First-principles data

formula & system & functional & remark & E_seg (best site, relative to the matching site in bulk CoSi2, negative if bound) [eV] \\
\hline
P substituting for Si at the Σ5 (310)[001] symmetric tilt grain boundary in fluorite CoSi2 & 1.12 solute atoms per nm² & RPBE & not checked against measurements; a lower structure may exist & -0.56 \\